Within SevenNet-l3i5 (machine-learned potential), Au3CuSn4 [C2/m] is found to have an enthalpy of formation of -0.15 eV/atom.
Within PBE+D3(BJ), TaMoSe4 [Cm, #8] is found to have an enthalpy of formation of -0.74 eV/atom.
Within GGA-PBEsol, GaSc3O6 [R3, #146] (remark: doubtful: it includes the strain energy of another functional's geometry) is found to have an enthalpy of formation of -3.16 eV/atom.
ScCoSi [Pnma, #62] was studied in GGA-PBE (remark: doubtful: it includes the strain energy of another functional's geometry), where its enthalpy of formation equals -0.84 eV/atom.